ωB97X-D3(BJ) run on the gas-phase abstraction Rh(Me-amd)(CO)2 + OH → Rh(CH3NC(CH2)NCH3)(CO)2 + H2O, Me-amd: N,N'-dimethylacetamidinate finished: entropy change of the reaction at 298 K and 1 bar = 3.2 J/(mol K)
ωB97X-D3(BJ) run on gas-phase reaction CpRh(C2H4)2 + CH3SH → Rh(C2H4)2(CH3S) + C5H6 finished: entropy change of the reaction at 298 K and 1 bar = 8.0 J/(mol K), ΔZPE of reaction = 0.5 kJ/mol
PBE0-D3(BJ) run on gas-phase reaction Ti(vinyl)(OMe)3 → Ti(OMe)3 + vinyl (remark: not checked against measurements) finished: entropy change of the reaction at 298 K and 1 bar = 183 J/(mol K)
ωB97X-D3(BJ) run on the gas-phase abstraction GeCl2 + GeH3 → GeCl + GeH3Cl finished: entropy change of the reaction at 298 K and 1 bar = -15.4 J/(mol K), ΔZPE of reaction = 8.6 kJ/mol
ωB97X-D3(BJ) run on GaF3 + SiCl3 → GaF2 + SiCl3F (abstraction, gas phase) finished: entropy change of the reaction at 298 K and 1 bar = -1.8 J/(mol K), ΔZPE of reaction = 2.0 kJ/mol
ωB97X-D3(BJ) run on gas-phase reaction Ru(OH)Cl(CO)3 + H2O → Ru(OH)2(CO)3 + HCl finished: entropy change of the reaction at 298 K and 1 bar = -3.0 J/(mol K), ΔZPE of reaction = -5.2 kJ/mol
ωB97X-D3(BJ) run on gas-phase reaction Ru(cyclo[CHCHCHCHN])(EtCp) + SiH(OSiH3)3 → RuH(cyclo[CHCHCHCHN]) + Si(OSiH3)3(cyclo[C(CH2CH3)CHCHCHCH]), second reactant: a molecular model of a hydride; surface modeled: silica finished: entropy change of the reaction at 298 K and 1 bar = 15.1 J/(mol K), ΔZPE of reaction = -8.9 kJ/mol
ωB97X-D3(BJ) run on gas-phase ligand-exchange reaction ScCl3 + Ga(CH3)3 → Sc(CH3)Cl2 + Ga(CH3)2Cl finished: entropy change of the reaction at 298 K and 1 bar = 24.1 J/(mol K), ΔZPE of reaction = -3.5 kJ/mol
ωB97X-D3(BJ) run on the gas-phase reaction Hf(CH3)2Cp2 + SiH(NH2)3 → HfH(CH3)2Cp + Si(NH2)3(cyclo[CHCHCHCHCH]), second reactant: a molecular model of a hydride on nitride; surface modeled: silicon nitride finished: entropy change of the reaction at 298 K and 1 bar = 52.0 J/(mol K), ΔZPE of reaction = -16.6 kJ/mol
ωB97X-D3(BJ) run on gas-phase abstraction MoHCp(CO)3 + Cl → MoCp(CO)3 + HCl finished: entropy change of the reaction at 298 K and 1 bar = 36.9 J/(mol K), ΔZPE of reaction = -3.9 kJ/mol
ωB97X-D3(BJ) run on oxidative addition Rh(CH2CHCH2)(CO)(g) + GeH4(g) → RhH(CH2CHCH2)(GeH3)(CO)(g) (remark: the bond is only partly broken in the product) finished: entropy change of the reaction at 298 K and 1 bar = -145.3 J/(mol K), ΔZPE of reaction = 6.7 kJ/mol
ωB97X-D3(BJ) run on gas-phase reaction SnClI3 + HI → SnI4 + HCl finished: entropy change of the reaction at 298 K and 1 bar = -18.3 J/(mol K), ΔZPE of reaction = 2.1 kJ/mol
ωB97X-D3(BJ) run on the gas-phase protolysis RhF6 + (CH3)2NNH2 → Rh(CH3N(CH3)NH)F5 + HF (remark: a species has a lower, rearranged form) finished: entropy change of the reaction at 298 K and 1 bar = -2.7 J/(mol K), ΔZPE of reaction = -7.3 kJ/mol
ωB97X-D3(BJ) run on the gas-phase protolysis RuOF4 + H2O2 → RuO(OOH)F3 + HF finished: entropy change of the reaction at 298 K and 1 bar = -12.3 J/(mol K), ΔZPE of reaction = -4.8 kJ/mol
ωB97X-D3(BJ) run on the gas-phase protolysis MoHCp(CO)3 + CH3OH → MoH(CH3O)(CO)3 + CpH finished: entropy change of the reaction at 298 K and 1 bar = 32.5 J/(mol K), ΔZPE of reaction = -5.1 kJ/mol
ωB97X-D3(BJ) run on the gas-phase silylation AlF3 + Si2Cl6 → Al(SiCl3)F2 + SiCl3F finished: entropy change of the reaction at 298 K and 1 bar = 24.1 J/(mol K), ΔZPE of reaction = 0.6 kJ/mol
ωB97X-D3(BJ) run on the gas-phase protolysis VCl4 + (CH3)2NNH2 → V(CH3N(CH3)NH)Cl3 + HCl finished: entropy change of the reaction at 298 K and 1 bar = -23.8 J/(mol K), ΔZPE of reaction = -10.1 kJ/mol
ωB97X-D3(BJ) run on gas-phase reaction Ta(CH3O)2(CH3)Cl2 + CH3OH → Ta(CH3O)3Cl2 + CH4 finished: entropy change of the reaction at 298 K and 1 bar = -32.6 J/(mol K), ΔZPE of reaction = -0.5 kJ/mol
ωB97X-D3(BJ) run on gas-phase ligand-exchange reaction RuCl4 + Al(C2H5)3 → Ru(C2H5)Cl3 + Al(C2H5)2Cl (remark: a ground state's spin is unsure) finished: entropy change of the reaction at 298 K and 1 bar = 14.6 J/(mol K), ΔZPE of reaction = 3.4 kJ/mol
ωB97X-D3(BJ) run on the gas-phase ligand exchange Pt(acac)2 + Al(CH3)2Cl → Pt(acac)Cl + Al(acac)(CH3)2, acac: acetylacetonate finished: entropy change of the reaction at 298 K and 1 bar = 40.6 J/(mol K), ΔZPE of reaction = -6.3 kJ/mol
ωB97X-D3(BJ) run on gas-phase ligand-exchange reaction ScBr3 + SiF4 → ScBr2F + SiBrF3 finished: entropy change of the reaction at 298 K and 1 bar = 26.2 J/(mol K), ΔZPE of reaction = -2.0 kJ/mol
ωB97X-D3(BJ) run on gas-phase reaction Mo((CH3)3CN)2(N(CH3)2)2 + SiH3OH → Mo((CH3)3CNH)((CH3)3CN)(N(CH3)2)2(OSiH3), second reactant: a molecular model of a lone silanol, in its smallest model; surface modeled: silica finished: entropy change of the reaction at 298 K and 1 bar = -212.0 J/(mol K), ΔZPE of reaction = 17.2 kJ/mol
ωB97X-D3(BJ) run on the gas-phase ligand exchange NbCl5 + In(CH3)3 → Nb(CH3)Cl4 + In(CH3)2Cl finished: entropy change of the reaction at 298 K and 1 bar = 5.0 J/(mol K), ΔZPE of reaction = 3.2 kJ/mol
ωB97X-D3(BJ) run on gas-phase ligand-exchange reaction Hf(CH3O)(CH3)3 + Al(CH3)3 → Hf(CH3)4 + Al(CH3O)(CH3)2 finished: entropy change of the reaction at 298 K and 1 bar = -8.4 J/(mol K), ΔZPE of reaction = -1.0 kJ/mol
PBE0-D3(BJ) run on gas-phase reaction Fe(Me-amd)2 + H2O → Fe(OH)(Me-amd) + HMe-amd, Me-amd: N,N'-dimethylacetamidinato (remark: not checked against measurements; a ground state's spin is unsure) finished: entropy change of the reaction at 298 K and 1 bar = 46 J/(mol K)
ωB97X-D3(BJ) run on gas-phase ligand-exchange reaction TiF4 + SiCl(CH3)3 → TiClF3 + SiF(CH3)3 finished: entropy change of the reaction at 298 K and 1 bar = 12.7 J/(mol K), ΔZPE of reaction = -0.1 kJ/mol
ωB97X-D3(BJ) run on O-transfer channel of the gas-phase IrCl(CO)2 + N2O reaction leading to IrOCl(CO)2 + N2 (remark: a ground state's spin is unsure) finished: entropy change of the reaction at 298 K and 1 bar = 9.8 J/(mol K), ΔZPE of reaction = -11.2 kJ/mol
ωB97X-D3(BJ) run on homogeneous gas-phase abstraction Rh(η5-C5H4Et)(CO)2 + NH2 → Rh(cyclo[C(CH2CH2)CHCHCHCH])(CO)2 + NH3 finished: entropy change of the reaction at 298 K and 1 bar = 7.5 J/(mol K), ΔZPE of reaction = 0.0 kJ/mol
ωB97X-D3(BJ) run on gas-phase ligand-exchange reaction RhCl(CO)2 + Ga(CH3)3 → Rh(CH3)(CO)2 + Ga(CH3)2Cl finished: entropy change of the reaction at 298 K and 1 bar = 7.3 J/(mol K), ΔZPE of reaction = 0.0 kJ/mol
ωB97X-D3(BJ) run on gas-phase reaction IrF5I + HI → IrF4I2 + HF (remark: a species has a lower, rearranged form) finished: entropy change of the reaction at 298 K and 1 bar = -3.3 J/(mol K), ΔZPE of reaction = 3.2 kJ/mol
PBE0-D3(BJ) run on gas-phase reaction HfCpCl3 → HfCpCl2 + Cl (remark: not checked against measurements) finished: ΔrS(298 K, 1 bar) = 130 J/(mol K)
ωB97X-D3(BJ) run on gas-phase ligand-exchange reaction SiH3N(CH3)2 + SiF4 → SiH2FN(CH3)2 + SiHF3 finished: entropy change of the reaction at 298 K and 1 bar = 9.1 J/(mol K), ΔZPE of reaction = 3.3 kJ/mol